Calculated properties

| Compound | Space group | Case | Theory | Remark | Result |
|---|---|---|---|---|---|
| GaN | - | Ag incorporated on the Ga sublattice (Ag(Ga)), charge +1, spin 3/2, about C3v symmetry, nucleus: Ag with 4 N at 2.14 Å, part of the defect and with the most spin | HSE06 hybrid DFT | transition-metal guests' couplings missed their lab check; the orbital term is left out, and may be large | silver-107 anisotropic hyperfine interaction parameter b (with A∥ = a + 2b) -0.24 MHz |
| 4H-SiC | P63mc | Be on Si's site next to Mg on Si's site, on the quasi-cubic site of Si and the quasi-cubic site of Si, net spin 0 μB at charge -2 and 1 μB at charge -3, in a metastable form at charge -3 | DD-r²SCAN | the spin is unsure; the pair isn't bound at some charges | (3-/2-) level relative to the valence band maximum 1.65 eV; (3-/2-) level's depth below the conduction band minimum 1.85 eV |
| h-BN | P63/mmc | Si on B's site next to a vacancy of B, at the measured lattice, charge -1, spin 1/2, about C1 symmetry | HSE06 hybrid DFT | - | total spin population on the B atoms 0.01 electrons; total spin population on the N atoms 0.98 electrons; total spin population on the Si atoms 0.00 electrons |
| CaTiO3-based perovskite alloy with 1 Bi on the Ca sublattice and 1 Sc on the Ti sublattice per 8 formula units | - | single stress-free SQS cell, P1 | r²SCAN+rVV10 | not checked against measurements | relative contribution of O orbitals to the VB edge 0.80; relative contribution of Bi orbitals to the VB edge 0.16; fraction of Ti character at the bottom of the conduction band 0.94 |